Calculations on B on Ga's site next to interstitial Li in wurtzite GaN [P63mc] (charge +1, Cs symmetry, local vibrational mode: the 9th highest of 9, in a phonon gap) with r²SCAN yield a fraction of the mode's kinetic energy localized on the defect's Li atom of 0.21, a fraction of the mode's kinetic energy localized on the defect's B atom of 0.17, a squared amplitude of the normalised mass-weighted eigenvector on one N atom at a distance of 1.79 Å from the defect B of 0.10, a fractional contribution to the mode kinetic energy from a Ga neighbour 2.54 Å away from the Li of the defect of 0.07, a squared amplitude of the normalised mass-weighted eigenvector on one N atom at a distance of 1.67 Å from the defect B of 0.05 and a squared amplitude of the normalised mass-weighted eigenvector on one N atom at a distance of 1.69 Å from the defect B of 0.04.
With r²SCAN, we obtain for Be substituting for In complexed with a P-on-In antisite defect in zinc-blende indium(III) phosphide [F$\bar{4}$3m, #216] (charge 0, Cs symmetry, local vibrational mode: the 3rd highest of 13 found about its light atoms) (remark: further local modes may be missing) a fraction of the mode's kinetic energy localized on the defect's Be atom of 0.73, a fractional contribution to the mode kinetic energy from a P neighbour 2.27 Å away from the Be of the defect of 0.07, a fraction of the mode's kinetic energy on one P atom 2.31 Å from the defect P atom of 0.05, a squared amplitude of the normalised mass-weighted eigenvector on a P atom 2.24 Å from the defect Be, larger of 2 such values of 0.03, a lower of the kinetic energy distribution (KED) fractions for the 2 phosphorus atoms 2.24 Å from the defect's beryllium of 0.03 and a fraction of the mode's kinetic energy localized on the defect's P atom of 0.03.